Computed values

Formula	Space group	Theory	Result
Li₄GeO₅	Pm	the RPA on the volume (on PBEsol's orbitals)	volume in the random-phase approximation 8.47 Å³/atom
AuCuI₄	P2/c	PBE	theoretical band-gap energy 0.00 eV
Pd₃Se₂S₄	C2/c	HSE06	theoretical Eg (direct) 1.98 eV
Pt₂ThLu	Pmmn	LDA	formation energy from the elements -1.22 eV per atom
Ni₂VScH₆	Amm2	r2SCAN	magnetization M 0.00 μ_B/atom
Li₄Ge₇O₁₆	R3̄m	PBEsol	mean atomic volume 10.1 Å³/atom
PdMn₂Sr₂Sb₄	P4mm	PBE	formation energy from the elements -0.52 eV per atom
platinum(II) iodide	C2/m	r2SCAN+rVV10	mean atomic volume 33.6 Å³/atom